Calculated properties

## Ga4Al3P7 [R3], germanium replacing phosphorus (site 3 of 3), on 1 of 21 sublattice sites
MACE-MPA-0 (machine-learned potential) results
substitution energy: 1.17 eV

## BaCuSi [P213], Cs substituting for Ba, 1 in 8
r2SCAN+D3(BJ)-ATM results
remark: doubtful: it includes the strain energy of another functional's geometry
substitution energy: 1.85 eV

## Hg3Zn3SeTe5 [Pm], antimony replacing mercury (site 2 of 3), on 1 of 6 sublattice sites
r2SCAN+D3(BJ)-ATM results
remark: doubtful
substitution energy: 1.95 eV

## L12 titanium trialuminide, tin replacing titanium, on 1 of 8 sublattice sites
MACE-MPA-0 (machine-learned potential) results
substitution energy: 3.25 eV

## Fe6CoSi [P4/mmm], aluminum replacing silicon, on 1 of 4 sublattice sites
PBEsol results
substitution energy: 0.67 eV

## Ge2Sb4Se3Te5 [Cm], iodine replacing selenium (next to 3 Sb), on 1 of 9 sublattice sites
optPBE-vdW results
remark: doubtful: it includes the strain energy of another functional's geometry
substitution energy: 0.14 eV

## V5S8 [C2/m], Sc substituting for V (site 1 of 3), 1 in 10
PBEsol results
substitution energy: -1.72 eV

## MgNiP [P4/nmm], Ca substituting for Mg, 1 in 16
SG4 results
substitution energy: -0.43 eV